DFT results

| compound | space group | system | functional | remark | result |
|---|---|---|---|---|---|
| SrCaNi4F12 | C2/m | - | DFT (PBEsol) | - | volume 13 Å³ per atom |
| Cd$_{4}$OS$_{3}$ | No. 31 | +3% axial strain along [100] at fixed cross-section | r2SCAN meta-GGA | doubtful: two programs disagree under PBEsol | energy relative to the unstrained cell 5.667 meV/atom |
| TiNbCo6 | Fm-3m | - | DFT (PBEsol) | - | bulk modulus 251 GPa |
| Cu$_{4}$In$_{4}$Se$_{7}$S | No. 44 | uniaxial [010] strain of -2.4% | HSE06 hybrid DFT | - | calculated band gap 0.7 eV |